Pb2FeBiO6 (Fm-3m)
functional: PBEsol
remark: doubtful
volume: 13.5 Å³/atom

AgAl3CoNi (I4/mmm)
functional: PBEsol
energy of formation: -0.45 eV/atom